Simulation summary

thermal ALD of Mo on Mo(110) from Mo((CH3)3CN)2Cl2, then HI, then H2, doses: 10 Pa for 2 s then 100 Pa for 10 s then 100 Pa for 10 s, with 5 s purges by a mean-field microkinetic model on rev-vdW-DF2 (worse than guessing on published processes) (remark: this model missed its lab check; the model has no sink for the precursor's carbon, so any that stays limits growth; no growth of Mo, with solid MoC favoured; that may be false, as this functional puts deposition too far uphill) -> net Mo growth per cycle at 100 °C 0.00 atoms/nm², net Mo growth per cycle at 200 °C 0.00 atoms/nm²
thermal atomic layer deposition of MoSi2 from Mo(C6H6)2, followed by SiCl4 and then H2, on the Si-terminated (112) surface of tetragonal MoSi2, doses: 10 Pa for 2 s then 100 Pa for 10 s then 100 Pa for 10 s, with 5 s purges by a mean-field microkinetic model on r²SCAN+rVV10//rev-vdW-DF2 (worse than guessing on published processes) (remark: this model missed its lab check; the model has no sink for the precursor's carbon, so any that stays limits growth; no growth of MoSi2, with solid SiC favoured; that may be false, as this functional puts deposition too far uphill; the lack of growth may be false, as a ligand can't leave in the model) -> net Mo growth per cycle at 200 °C 0.00 atoms/nm², net Si growth per cycle at 200 °C 0.00 atoms/nm²
thermal ALD of Mo3Si on Si-terminated Mo3Si(110) from MoCl5, then SiH3N(CH3)2, doses: 10 Pa for 2 s then 100 Pa for 10 s, with 5 s purges by a mean-field microkinetic model on r²SCAN+rVV10//rev-vdW-DF2 (worse than guessing on published processes) (remark: this model missed its lab check; some by-products' volatility is assumed; saturation is unsure, as dense layers rebuild the surface; no growth of Mo3Si, with solid C favoured; that may be false, as this functional puts deposition too far uphill; the amount may depend on the film's assumed reach) -> net Mo growth per cycle at 100 °C 0.00 atoms/nm², net Si growth per cycle at 100 °C 0.00 atoms/nm², net Mo growth per cycle at 200 °C 0.00 atoms/nm², net Si growth per cycle at 200 °C 0.00 atoms/nm², net Mo growth per cycle at 300 °C 0.13 atoms/nm², net Si growth per cycle at 300 °C 0.27 atoms/nm²